Computed values

tetragonal SrMgIn3 [No. 119] by optB86b-vdW -> density of states within about 0.2 eV of the Fermi level 0.273 states/eV per atom
orthorhombic Au4CuGa [No. 65] by vdW-DF-C09 -> density of states within about 0.2 eV of the Fermi level 0.295 states/eV per atom
orthorhombic YHfNi2Al4 [No. 38] by r2SCAN meta-GGA -> density of states within about 0.2 eV of the Fermi level 0.258 states/eV per atom
orthorhombic nickel monosilicide (NiSi) [No. 59] by r2SCAN+rVV10 -> density of states within about 0.2 eV of the Fermi level 0.255 states/eV per atom, mean Fermi velocity 6.150 10⁵ m/s
orthorhombic Mg2LaPt (010) surface [No. 63], 15.5 Å thick by mBEEF -> density of states within about 0.2 eV of the Fermi level 0.609 states/eV per atom
hexagonal CaAuSb (11-20) surface [No. 186], 9.3 Å thick by rVV10 -> density of states within about 0.2 eV of the Fermi level 0.069 states/eV per atom
cubic MgAgSn (110) surface [No. 216], 4.6 Å thick by HSE06 hybrid DFT (remark: doubtful) -> density of states within about 0.2 eV of the Fermi level 0.452 states/eV per atom
monoclinic Sr2PdIn2 [No. 12] by HSE06 hybrid DFT -> density of states within about 0.2 eV of the Fermi level 0.486 states/eV per atom
CrMnIrSi [F-43m], (110) surface, 8.2 Å film by r2SCAN meta-GGA (remark: doubtful) -> density of states within about 0.2 eV of the Fermi level 0.472 states/eV per atom, spin polarisation near the Fermi level 76.61 %, largest spin moment on one atom 3.834 μB
hexagonal ScZrSnC [No. 187] by HSE06 hybrid DFT -> density of states within about 0.2 eV of the Fermi level 0.275 states/eV per atom
Sr3PdCu [P21/m] by r2SCAN+rVV10 -> density of states within about 0.2 eV of the Fermi level 0.531 states/eV per atom
monoclinic V5Mo7 (100) surface [No. 12], 19.4 Å thick by HSE12s -> density of states within about 0.2 eV of the Fermi level 0.601 states/eV per atom